Computed values

Q: What does MACE-MPA-0 (machine-learned potential) give for the (001) surface of BaPd4Ge4 (space group I4/m) (7.2 Å film)?
A: The E$_{surf}$ is 0.7 J/m2.